First-principles data

compound; symmetry; case; method; remark; result
the aqueous reaction H2O2 + SiH(OH)3 → H2O + Si(OH)4; -; undissociated molecules at 1 mol/L in pure water, no explicit solvent; ωB97M-V/SMD//B3LYP-D4; checked against only a few measurements; "Gibbs energy of reaction at 25 °C -445.9 kJ/mol; electronic energy of reaction -464.2 kJ/mol"
an O vacancy near the interface of amorphous Al2O3 on amorphous InGaZn4O7; -; 5.1 Å into the amorphous Al2O3 from interface 2, at a site bonded to 3 Al; HSE06; "one site in one model; this method missed its lab check"; isotropic Al-27 hyperfine coupling of the atom with the most spin (charge state +1) 669.2 MHz
bilayer of a-Al2O3 on top of a-Si3N4; -; model's 3 Al atoms bonded to four O and one N in the amorphous Al2O3 in a stack; PBEsol on HSE06 geometries; "atoms' shifts narrowly missed their lab check; one small model of the interface; the frozen core made Al's shifts 12% off in test molecules"; "mean initial-state Al 2p binding-energy shift (relative to the mean line inside the amorphous Al2O3) -0.09 eV; lowest initial-state Al 2p binding-energy shift (relative to the mean line inside the amorphous Al2O3) -0.47 eV; highest initial-state Al 2p binding-energy shift (relative to the mean line inside the amorphous Al2O3) 0.57 eV"
a-InGaZnO (In:Ga:Zn = 1:1:2); -; "Zn atom (bonded to 5 O; 2.86 Å from the defect) at an O vacancy holding two H (charge 0; as two H on metals; the missing O was bonded to 2 In and 2 Zn; nearest metals Zn at 1.8 Å, In at 2.2 Å, In at 2.4 Å, Zn at 3.0 Å and Ga at 3.4 Å)"; HSE06 on r2SCAN geometries; "such values missed their lab check; a learned potential made the glass"; quadrupole coupling C_Q of ⁶⁷Zn 19.8 MHz
Pca2₁ ZrO2 with La on 12.5% and Ta on 12.5% of the cation sites; -; fully relaxed (zero stress), one Zr24La4Ta4O64 SQS realization, single ferroelectric domain, Voigt axes 1 ∥ long lattice vector and 3 ∥ P counted from fluorite; r2SCAN+rVV10; "not checked against measurements; the polar phase is strongly distorted; functionals disagree widely"; piezoelectric constant d33,f of a clamped film (along c) -24.62 pm/V
a-In2O3; -; In atom (bonded to 6 O at 2.03 to 2.36 Å), no defects, quench #1; LAK on r2SCAN geometries; "such values missed their lab check, which had only other elements; a learned potential made the glass"; quadrupole coupling C_Q of ¹¹⁵In -276 MHz
bare TiN(100) surface; -; "reaction [C6H5N]H* + MoF6 → [C6H5N]MoF5* + HF at a full inhibitor layer of aniline (bound by aniline → C6H6N* + ½ H2; 4.5 per nm²), less one molecule per cell,, A = 1.78 nm², P = 10 Pa"; transition-state theory on optB88-vdW//r2SCAN+rVV10; "not checked against measurements; from a constrained structure, not a true saddle; the adsorbed precursor is ionized, so this holds only at about one per cell; the top may be a constrained point on the way into the layer; with estimated vibrations"; log10 of the rate constant of the reaction from the adsorbed state in s⁻¹ (400 °C) 9.9
TiC; Fm-3m; Co migration by the vacancy mechanism, on Ti's site, paired with a vacancy of Ti; RPBE on r2SCAN geometries; not checked against measurements; solute-vacancy binding energy (positive if they attract) 0.91 eV
atomic Al on the Al-terminated Ni2Al3(10-11) surface; -; surface cell area 1.21 nm²; optB88-vdW//rev-vdW-DF2; not checked against measurements; "mean formation energy per adsorbate (0.8 per nm², against Al(s)) -0.17 eV; mean formation energy per adsorbate (2.5 per nm², against Al(s)) -0.21 eV; mean formation energy per adsorbate (4.1 per nm², against Al(s)) -0.16 eV"
tetragonal (P42/nmc) ZrO2 with Ca on 6.25% of the cation sites and compensating vacancies on 3.12% of the O sites; -; clamped to the polar phase's (001) plane at -2% biaxial strain, in its own lowest orientation, one quasi-random Zr30Ca2O62 cell; GGA-PBEsol; the same calculation in r2SCAN+rVV10 missed its lab check; "mean static permittivity (at fixed strain) 38.1; static permittivity normal to the film (at fixed strain, with its fourfold axis along the film's normal) 23.7; lowest principal static permittivity (at fixed strain) 23.6; middle principal static permittivity (at fixed strain) 41.5; highest principal static permittivity (at fixed strain) 49.1"
interstitial O at the Σ3 (112)[1-10] symmetric tilt grain boundary in fluorite CoSi2; -; solute concentration at the boundary of 1 atom/1.04 nm²; r²SCAN; "not checked against measurements; the fracture surfaces are metastable"; "Rice-Wang change in the work of separation per solute atom (negative if embrittling) (solute at its most stable site on either fracture surface) -1.42 eV; change in the work of separation per area (solute at its most stable site on either fracture surface) -0.22 J/m²; free-surface segregation energy from an interstitial site in bulk CoSi2 (negative if bound) (solute at its most stable site on either fracture surface) -2.70 eV"
gas-phase dissociative electron attachment e⁻ + IrCp(CO)(SMe2) → Ir(CO)(SMe2)⁻ + Cp; -; -; r2SCAN-D4//ωB97X-D3(BJ); not checked against measurements; thermochemical threshold energy at 0 K 2.54 eV
a-InGaZnO (In:Ga:Zn = 3:1:2); -; "O atom (bonded to 2 In and 2 Zn; 3.07 Å from the defect) at an O vacancy (charge 0; the missing O was bonded to 2 In, 1 Ga and 1 Zn; nearest metals Ga at 1.5 Å, In at 1.9 Å, Zn at 2.0 Å, In at 2.6 Å and Ga at 3.0 Å)"; LAK on r2SCAN geometries; "such values missed their lab check; a learned potential made the glass"; quadrupole coupling C_Q of ¹⁷O 1.85 MHz
wurtzite GaN with Zn on 4.17% of the cation sites and Ti on 4.17% of the cation sites; -; stress-free, one quasi-random Ga44Zn2Ti2N48 cell; GGA-PBEsol; not checked against measurements; electromechanical coupling kt² 1.6 %
hafnium silicate; I41/amd, tetragonal; Mo-for-Si substitution (Mo_Si), under the most favourable growth conditions for the dopant, Δμ_Mo = -2.09 eV and Δμ_Si = -5.05 eV relative to the elemental phases; r2SCAN with HSE06 band edges; "an unsure finite-size correction; not checked against measurements"; formation energy with Fermi level at valence band top (charge -4) 27.18 eV
clean molybdenum (110) surface; -; "reaction ZnEt2 → C4H9Zn* + H* (by C-H scission; ZnEt2 = diethylzinc) at a full inhibitor layer of (dimethylamino)trimethylsilane (bound by SiMe3(NMe2) → SiC5H14N* + ½ H2; 2.0 per nm²), 1.54 nm² supercell"; r2SCAN+rVV10; "not checked against measurements; an unconfirmed saddle; the inhibitors move aside, over an unknown barrier"; "transition-state energy (relative to the separated reactants) -0.69 eV; activation barrier (from the adsorbed state) 0.61 eV; shift of the transition-state energy by the inhibitor (inhibited less uninhibited surface, each at its best site) 1.03 eV"
amorphous In-Ga-Zn oxide (In:Ga:Zn = 2:3:1); -; "O atom (of a hydroxyl; neighbours Ga at 1.91 Å (which has 5 O), In at 2.16 Å (6 O); H at 0.979 Å; 0.98 Å from the defect) at interstitial H (charge +1; as a hydroxyl; nearest metals Ga at 2.4 Å, Ga at 2.7 Å, In at 2.7 Å, Zn at 2.8 Å and Ga at 2.9 Å)"; r2SCAN ΔSCF; "a learned potential made the glass; without the cell's charged background, about 0.2 eV higher per unit of positive charge"; core-level O 1s binding-energy shift (relative to its element's mean in the defect-free film) 1.30 eV
the gas-phase dissociative electron attachment e⁻ + Rh(thd)(CO)2 → Rh(CO)2 + thd⁻; -; thd: 2,2,6,6-tetramethyl-3,5-heptanedionato; r2SCAN-D4//ωB97X-D3(BJ); not checked against measurements; thermochemical threshold energy at 0 K 1.52 eV
bare α-Al2O3(0001); -; "surface Al atom (bonded to 3 O, and to S of the adsorbate; 0.3 Å above the adsorbate-free surface's top heavy atom) beside intact adsorbed H2S, coverage 0.73 per nm²"; HSE06 ΔSCF on r2SCAN+rVV10 geometries; "its lab check passed, but had no case like this; its calibration, in a metal, may not carry over; at best metastable, as a reacted form is lower"; core-level Al 2p3/2 binding energy (from the vacuum level of the adsorbate-free surface, calibrated to one measured line) 78.55 eV
isolated neutral Al–Bi atom pair; -; classical trajectories on the repulsive branch of the lowest potential curve found, at the stated c.m. energy; scalar-relativistic r2SCAN; not checked against measurements; "momentum-transfer cross section (at 100 eV) 4.23 Å²; momentum-transfer cross section (at 300 eV) 2.59 Å²; momentum-transfer cross section (at 1000 eV) 1.36 Å²; momentum-transfer cross section (at 3000 eV) 0.677 Å²"
elementary step Rh(cyclo[CCH2CH2CHCHCH2CH2CH])(ads) → Rh(ads) + cyclo[CCH2CH2CHCHCH2CH2CH](ads) on the Rh(211) surface; -; -; harmonic transition-state theory on r2SCAN+rVV10//rev-vdW-DF2; "the same calculation in rev-vdW-DF2 missed its lab check on barriers; DFT didn't follow the whole path; the saddle is mainly another motion than the bond's breaking; the slab's lower magnetic state isn't used"; "log10 of the forward rate constant in s⁻¹ (200 °C) -2.5; log10 of the forward rate constant in s⁻¹ (300 °C) 0.2; log10 of the forward rate constant in s⁻¹ (400 °C) 2.0; log10 of the backward rate constant in s⁻¹ (300 °C, per site at unit coverages) 1.0"
a-InGaZnO4 cooled at a rate of 3 × 10¹² K/s; -; "O atom (of a hydroxyl; neighbours Ga at 1.90 Å (which has 4 O), Ga at 2.03 Å (5 O); H at 0.978 Å; 0.98 Å from the defect) at interstitial H (charge +1; as a hydroxyl; nearest metals Ga at 2.3 Å, Ga at 2.4 Å, In at 2.6 Å, Ga at 3.0 Å and Ga at 3.0 Å)"; r2SCAN with a full core hole; "such values missed their lab check; a learned potential made the glass"; "shift of the onset of the O K-edge absorption (relative to the same atom without the defect) 1.61 eV; shift of the centroid of the O K-edge absorption (relative to the same atom without the defect) 0.95 eV"
*CH3C(CH2)CH3 → *CH3C(CH2)CH2 + *H on the Al/Rh-terminated RhAl(110) facet; -; -; harmonic transition-state theory on optB88-vdW//rev-vdW-DF2; the same calculation in rev-vdW-DF2 missed its lab check on barriers; "log10 of the forward rate constant in s⁻¹ (200 °C) 5.7; log10 of the forward rate constant in s⁻¹ (300 °C) 7.0; log10 of the forward rate constant in s⁻¹ (400 °C) 8.0; log10 of the backward rate constant in s⁻¹ (300 °C, per site at unit coverages) 5.7; log10 of the reaction probability per collision from the gas (300 °C) -2.9"
CF3C(O)CCOH* on Ir(211); -; -; rev-vdW-DF2; -; "zero-point energy change on adsorption 0.04 eV; net Bader charge on the adsorbate -0.54 e; work function change on adsorption (one adsorbate per 1.09 nm²) 0.08 eV; highest harmonic wavenumber of the adsorbate 3558 cm-1"